Computed values

C10H10Cl4N2Pt (C2/m), at 2 GPa / MACE-MPA-0+D3(BJ) (machine-learned potential) / lowest optical phonon at the zone centre (negative if imaginary) 53.69 cm⁻¹
Ti4AlC2S (#187) / PET-OMAD-S (machine-learned potential) / lowest optical phonon at the zone centre (negative if imaginary) 128.0 cm⁻¹
Sr4SeTe3 (Cmmm) / DFT (r2SCAN) / lowest optical phonon at the zone centre (negative if imaginary) 53.53 cm⁻¹
VMnFe4 (#216) / PET-OMat-S (machine-learned potential) / lowest optical phonon at the zone centre (negative if imaginary) 114.6 cm⁻¹
Al7P2AsSb4 (#160) / PET-MAD-S 1.6 (machine-learned potential) / lowest optical phonon at the zone centre (negative if imaginary) 33.25 cm⁻¹
Hf2Zr2CN3 (#156) / DFT-PBEsol / lowest optical phonon at the zone centre (negative if imaginary) 93.87 cm⁻¹
TiCo6Si5 (#65) / DFT-PBEsol / lowest optical phonon at the zone centre (negative if imaginary) -102.2 cm⁻¹
Ca2TiO4 (#91) / SevenNet-l3i5 (machine-learned potential) / lowest optical phonon at the zone centre (negative if imaginary) 76.30 cm⁻¹
SrCd4O5 (#12) / MACE-MPA-0 (machine-learned potential) / lowest optical phonon at the zone centre (negative if imaginary) 78.56 cm⁻¹
NiPdTi2 (#6) / EAM (force field) (remark: doubtful) / lowest optical phonon at the zone centre (negative if imaginary) 83.42 cm⁻¹
Mo3Ir2 (P4/mmm) / PET-OMAD-S (machine-learned potential) / lowest optical phonon at the zone centre (negative if imaginary) 38.56 cm⁻¹
In5Ga3N4As4 (#160) / PET-MAD-S 1.6 (machine-learned potential) / lowest optical phonon at the zone centre (negative if imaginary) 25.24 cm⁻¹